DFT (r2SCAN) predicts that pyrite-type PbO₂ has a net moment of 0.00 μB/atom.

DFT (r2SCAN) predicts that K₂Ge₄O₇ in R3̄m, rhombohedral has a net moment of 0.00 μB/atom.

r2SCAN+rVV10 predicts that SnZnLa in P6₃/mmc, hexagonal has a net moment of 0.00 μB/atom.

DFT (r2SCAN) gives HfRuBe2 in Cmcm a net moment of 0.00 μB/atom.

DFT (r2SCAN) gives LaAcGa2O6 in R32 a net moment of 0.00 μB/atom.

r2SCAN+rVV10 predicts that SnNiCu₂ in F4̄3m, cubic has a net moment of 0.00 μB/atom.

DFT (r2SCAN) gives Nb₄Na₂O₁₁ in Cm, monoclinic a net moment of 0.00 μB/atom.

rev-vdW-DF2 gives Y₂SiI₂ in R3̄m, rhombohedral a net moment of 0.00 μB/atom.

DFT (r2SCAN) predicts that K2Nb4O11 in R3c has a net moment of 0.00 μB/atom.

DFT (PBEsol) predicts that Ba2YBiO6 in R-3 has a net moment of 0.00 μB/atom.

vdW-DF3-opt2 predicts that RhTeCl in C2/m, monoclinic has a net moment of 0.00 μB/atom.

r2SCAN+rVV10 predicts that Sb2O3 in Pmn21 has a net moment of 0.00 μB/atom.

DFT (r2SCAN) predicts that TcY₂Lu in Pnma, orthorhombic has a net moment of 0.00 μB/atom.

r2SCAN+D4 predicts that NbTaO₃Cl₄ in P1, triclinic has a net moment of 0.00 μB/atom.

DFT (r2SCAN) predicts that L21 GaTaRu₂ has a net moment of 0.00 μB/atom.

DFT (r2SCAN) gives CsTa(PO4)2 in C2/m a net moment of 0.00 μB/atom.